According to r2SCAN+rVV10, a rearranged, initially bare m-ZrO₂(001) slab with O replaced at an areal density of 11.2 nm⁻² by 2 F per O (1.07 nm² cell) (remark: a rebuilt layer, which a real surface needn't reach) has a Q_Bader (mean, before modification) of surface Zr that ends up bonded to 2 added F of 2.68 e, an average Bader charge on surface Zr atoms with 2 added F, after surface modification of 2.73 e, an average backbond length to O before the modification for surface Zr bound to 2 of the added F (intact backbonds only) of 2.159 Å and a dbb(Zr–O), mean over intact back bonds, after modification, surface Zr bonded to 2 added F of 2.140 Å.
According to HSE06 on r2SCAN geometries, an O atom (bonded to 2 In, 1 Ga and 1 Zn; 3.70 Å from the defect) at interstitial H (charge +1; as a hydroxyl; nearest metals Ga at 2.5 Å, In at 2.6 Å, In at 2.6 Å, In at 2.8 Å and Zn at 3.2 Å) in In-Ga-Zn oxide (amorphous, 2:3:1 metal atomic ratio) (remark: such values missed their lab check; a learned potential made the glass; includes a lasting rearrangement of the glass) has a ¹⁷O C_Q of 2.27 MHz.
At the hybrid DFT (HSE06) level, the Y_Zr defect in HZO (HfZrO₄) (space group P1̄, No. 2) (an ordered alloy) (remark: the host's gap may be too narrow; not checked against measurements) shows an E(+/−) - E_VBM of 0.87 eV and an E_CBM - E(+/−) of 4.58 eV.
At the HSE06 on r2SCAN geometries level, an O atom (bonded to 3 Ga; 2.65 Å from the defect) at an O vacancy holding one H (charge -1; as H on metal; the missing O was bonded to 3 Ga; nearest metals Ga at 1.6 Å, Ga at 1.9 Å, Ga at 2.1 Å, Ga at 3.2 Å and Ga at 3.4 Å) in amorphous Ga2O3 (remark: such values missed their lab check; a learned potential made the glass; metals trap two of the electrons) shows a ¹⁷O C_Q of 5.39 MHz.
According to DD-PBE0 on r2SCAN geometries, an extra V atom in amorphous Si3N4 (mean over cells' lowest sites) (remark: not checked against measurements; a learned potential made the glass; the guest binds to a flaw of the glass in some cells) has an E(3+/2+) - E_VBM of 1.42 eV and an E(2+/0) - E_VBM of 2.42 eV.
At the HSE06 on r2SCAN geometries level, an O atom (bonded to 3 Ga; 3.15 Å from the defect) at interstitial H (charge -1; as H on metal; nearest metals Ga at 1.5 Å, Zn at 2.2 Å, Ga at 2.7 Å, Ga at 3.2 Å and Zn at 3.7 Å) in amorphous gallium zinc oxide with an atomic Ga:Zn ratio of 2:1 (remark: such values missed their lab check; a learned potential made the glass; usually not the lowest form at this charge) shows a ¹⁷O C_Q of 6.10 MHz.
At the r2SCAN ΔSCF level, the (O_C–Ge_C) defect complex in carbon (C) (space group Fd3̄m, No. 227) (charge +2, atom: O with 3 C at 1.63 to 1.64 Å and 1 Ge at 1.82 Å, part of the defect) (remark: such values missed their lab check; one k-point can split like atoms by about 0.3 eV; less sure, as charge may have moved towards the hole) shows an O 1s core-level binding energy shift relative to interstitial O in charge state 0 of 4.41 eV and a final-state component of the O 1s CLS (vs. O_i with q = 0) of -1.97 eV.
According to r2SCAN+rVV10 on rescaled r2SCAN geometries, the V_Si–S complex in dinickel silicide (Ni₂Si) (space group Pnma, No. 62) (S next to 9 Ni, including the vacancy's formation, S taken from S2 gas, removed Si referred to the pure element) (remark: not checked against measurements) has a solution energy E_sol excluding zero-point energy of 1.11 eV and a ΔE_sol (with r2SCAN ZPE correction) of 1.14 eV.
At the r2SCAN+rVV10 level, an F atom (in F5W; bonded to W) of the adsorbed product of the step N-H* + WF6 → N-WF5* + HF on fully NH-covered TiN(111), with NH on the N sites that continue the bulk lattice (coverage 1.08 per nm²) (remark: an idealized termination; the product may have lower forms) shows a d(F–W) of 1.92 Å and a z coordinate relative to the highest non-hydrogen atom of the slab without adsorbate of 4.1 Å.
At the r2SCAN+rVV10 level, rock salt GaN with Li on 12.5% of the cation sites and Si on 25% of the cation sites (stress-free, one quasi-random Ga30Si12Li6N48 cell) shows an average volume per cation of 17.88 Å3.
At the G0W0@ωB97X-D3(BJ)//ωB97X-D3(BJ) level, gaseous MeN=CH2 (name: N-methylmethanimine) (remark: not checked against measurements) shows a binding energy of occupied level 8 counted down from the HOMO, degenerate levels counted once of 23.3 eV and a binding energy of occupied level 9 counted down from the HOMO, degenerate levels counted once of 28.8 eV.
According to optB88-vdW//rev-vdW-DF2, Ir(CH3C(O)CHC(CH2)O)(C2H4)2 adsorbed on Ir(100) (remark: the same calculation in rev-vdW-DF2 missed its lab check; a bond is so stretched that an adsorbate may be little more than its pieces) has a formation energy referenced to solid Ir and gas-phase CH₄, H₂O and H₂ of 6.57 eV.
At the optB88-vdW//rev-vdW-DF2 level, Hf(NH₃)Cl₄(ads) → HfCl₄(ads) + NH₃(ads) on mixed-terminated (Hf/N) HfN(100) (remark: the same calculation in rev-vdW-DF2 missed its lab check; no saddle was found on the path) shows an energy barrier of the proposed pathway from the adsorbed reactant of 1.19 eV.
According to r2SCAN+rVV10, the etch step SOCl2(g) → Cl (on 1 Ga) + SOCl (on 1 As) (SOCl2 breaking its S-Cl bond) on clean (110) facet of GaAs (1.35 nm² cell) has a change in outward dipole moment per cell from the initial surface to the transition state of -0.16 e Å and an outward supercell dipole with surface-bound products minus that of the starting surface of -0.25 e Å.
At the rev-vdW-DF2 with HSE06 band edges level, the Zr_In defect in InAl₃As₄ (space group P4̄3m, No. 215) (an ordered alloy, with the pure elements as reservoirs) (remark: not checked against measurements) shows a formation energy ΔEf with the Fermi level at the center of the bandgap of 0.34 eV and an energetically most favorable charge state, Fermi level halfway between VBM and CBM of 1 e.
At the PBE0-D3(BJ)//ωB97X-D3(BJ) level, the ligand swap between SiH₂(CH₃)(N(CH₃)₂) and AlH₃ in the gas phase, forming SiH₃N(CH₃)₂ + AlH₂(CH₃) (remark: not checked against measurements) shows an enthalpy change from reactants to products at 298 K of 2.5 kJ/mol.